First-principles data

| compound | space group | case | method | remark | result |
|---|---|---|---|---|---|
| SnGeSi2O8 | Pmmm | - | HSE06@PBE | - | calculated smallest direct gap 3.878 eV |
| Al2InScN4 | Pm | - | hybrid DFT (HSE06) | - | calculated band gap 3.26 eV |
| CsCl-type AlIr | - | at 4 GPa | revTPSS | doubtful | density of states within about 0.2 eV of the Fermi level 0.212 states/eV per atom |
| CuNiHf2 | Amm2 | +0.5% biaxial strain in the (001) plane | DFT-PBEsol | doubtful | strain normal to the (001) plane -0.526 % |
| Hf2LaKO6 | Pmm2 | - | hybrid DFT (HSE06) | - | calculated smallest direct gap 5.394 eV |
| TiTeO4 | Cmmm | - | MACE-MPA-0 (machine-learned potential) | - | lowest optical phonon at the zone centre (negative if imaginary) -279.1 cm⁻¹ |
| wurtzite indium nitride | P6_3mc | +1% biaxial strain in the (0001) plane | MACE-MPA-0 (machine-learned potential) | - | energy relative to the unstrained cell 2.215 meV/atom; mean in-plane stress, positive in tension 2.165 GPa |
| PbCdO2 | - | 2D sheet, +2% biaxial strain in its plane | HSE03 | - | electron affinity 2.19 eV |
| Al4Ni3Co | Im-3m | +1% biaxial strain in the (001) plane | DFT-PBEsol | - | net moment 0.10 μB per atom |
| VNbCN | P3m1 | +1.5% biaxial strain in the (0001) plane | DFT-PBEsol | - | density of states within about 0.2 eV of the Fermi level 0.556 states/eV per atom; mean Fermi velocity 3.503 10⁵ m/s; energy relative to the unstrained cell 8.856 meV/atom; mean in-plane stress, positive in tension 9.667 GPa |
| Ti2MnAgF11 | C2/m | - | DFT (r2SCAN) | - | largest spin moment on one atom 4.620 μB |
| CsRbPtCl6 | F-43m | - | DFT-PBEsol | without LO-TO splitting | top optical phonon 336 cm⁻¹ |
| SnSi2CGe2 | Cm | +2.4% biaxial strain in the (001) plane, other dimensions held | DFT (r2SCAN) | - | energy relative to the unstrained cell 13.85 meV/atom; mean in-plane stress, positive in tension 4.790 GPa |
| In2Cd | Fm-3m | - | SevenNet-0 (machine-learned potential) | - | bulk modulus 39 GPa |
| beta-germanium nitride | - | started as P63/m | r2SCAN+rVV10 | - | calculated band gap 2.51 eV |
| AlGaIn2O6 | P-6m2 | -0.75% biaxial strain in the (0001) plane | PBE+D3 | doubtful | hole mass (harmonic mean over directions) 1.949 m_e |